DFT results

crystal	symmetry	system	theory	remark	result
CuCoF7	Imma	-	r2SCAN+U	-	copper phonon band centre 281 cm^-1; cobalt phonon band centre 323 cm^-1; fluorine phonon band centre 313 cm^-1
defect chalcopyrite cadmium indium telluride	-	positive charge carriers (holes)	r2SCAN + SOC	-	peak τ-scaled power factor σS²/τ at room temperature 6.1 ×10¹⁰ W/(m K² s); peak τ-scaled power factor σS²/τ at 600 K 19 ×10¹⁰ W/(m K² s); peak τ-scaled power factor σS²/τ at 900 K 33 ×10¹⁰ W/(m K² s)
Cu6 Ge1 Nb1 S8	#186	at 300 K	DFT-r2SCAN	-	size of cubic forces relative to harmonic forces in per cent for classical thermal motion 21; four-phonon scattering as a percentage of all scattering of heat-carrying phonons 12; percent of lattice heat conduction due to interband phonon tunneling 3
InO(OH)	Pmn21	at 600 K	DFT-r2SCAN	-	κ_L 7.5 W/(m K); isotopically pure lattice thermal conductivity 7.5 W/(m K); polycrystalline lattice thermal conductivity (100 nm grain size) 5.3 W/(m K); lattice thermal diffusivity 2.3 mm²/s; volumetric heat capacity at constant volume 3.30 MJ/(m³ K); specific-heat-weighted anharmonic phonon linewidth in percent of frequency 3.6
Na₂Mg(SO₃)₂·2H₂O	#2	electron carriers	HSE06 + SOC	-	peak τ-scaled power factor σS²/τ at room temperature 5.0 ×10¹⁰ W/(m K² s); peak τ-scaled power factor σS²/τ at 600 K 13 ×10¹⁰ W/(m K² s); peak τ-scaled power factor σS²/τ at 900 K 19 ×10¹⁰ W/(m K² s)
Ba1 N4 Ta2	#9	-	DFT-r2SCAN	signs depend on the cell's orientation	r13 Pockels coefficient -0.68 pm/V; r51 Pockels coefficient 0.40 pm/V; r62 Pockels coefficient 0.24 pm/V; r21 Pockels coefficient 0.22 pm/V
As1 Na1 S2	#14	-	DFT-r2SCAN	-	upper limit of the phonon spectrum 430 cm^-1; frequency of the highest longitudinal optical (LO) mode at the Γ point 430 cm^-1; first moment of the normalized phonon density of states 185 cm^-1; Debye temperature Θ_D based on the mean phonon frequency ⟨ω⟩ 356 K; largest phonon band gap 54 cm^-1; energy of zero-point lattice vibrations 34.5 meV per atom
Ge1 Pd3 Sn4 Sr2	#115	-	DFT-r2SCAN	-	formation enthalpy -0.6 eV per atom
cubanite (CuFe₂S₃)	-	at 300 K	DFT-r2SCAN	-	κ_L 6.6 W/(m K); isotopically pure lattice thermal conductivity 6.7 W/(m K); polycrystalline lattice thermal conductivity (100 nm grain size) 3.2 W/(m K); lattice thermal diffusivity 3.3 mm²/s; volumetric heat capacity at constant volume 2.02 MJ/(m³ K); specific-heat-weighted anharmonic phonon linewidth in percent of frequency 2.1
Bi₂O₂S (bismuth oxysulfide)	#139	positive charge carriers (holes)	r2SCAN + SOC	The undoped crystal's own electrons and holes change the coefficient by 10 μV/K or more up to 10¹⁹ per cm³ at 900 K, and the second set's often at heavier doping and lower temperature too. Those values hang on the gap, and on giving electrons and holes the same relaxation time. r2SCAN usually makes a gap too narrow. HSE06 gives these bands a gap of 1.27 eV	S at carrier concentration 1e+18 cm⁻³ and T = 300 K 804 μV K⁻¹; S at carrier concentration 1e+19 cm⁻³ and T = 300 K 605 μV K⁻¹; S at carrier concentration 1e+20 cm⁻³ and T = 300 K 407 μV K⁻¹; S at carrier concentration 1e+21 cm⁻³ and T = 300 K 206 μV K⁻¹
Ag2 Ba1 Se3 Si1 Te1	#1	-	DFT-HSE06	-	electronic dielectric constant 6.69; index of refraction (n) 2.59; birefringence Δn 0.224; optical reflectivity at photon energies below E_g 0.196; electronic polarizability 33.9 Å³ per formula unit
CdCN₂ (cadmium cyanamide)	#166	positive charge carriers (holes)	r2SCAN + SOC	-	peak τ-scaled power factor σS²/τ at room temperature 56 ×10¹⁰ W/(m K² s); peak τ-scaled power factor σS²/τ at 600 K 110 ×10¹⁰ W/(m K² s); peak τ-scaled power factor σS²/τ at 900 K 150 ×10¹⁰ W/(m K² s)